DFT results

aniline adsorbed on Si(100)-(2×1), with one Br on each dimer atom (adsorbed without dissociation, 0.85/nm²) was studied in rev-vdW-DF2//r2SCAN+rVV10 (remark: not checked against measurements), where its adsorption energy (negative if bound) equals -0.42 eV. atomic Cl adsorbed on Si-terminated CoSi2(111) precovered with 3.4 (EtCp) per nm² (surface cell area 1.49 nm²) was studied in rev-vdW-DF2 (remark: this method missed its lab check on clean surfaces; the layer rearranges into a lower form than its reference), where its adsorption energy (negative if bound) equals -2.93 eV.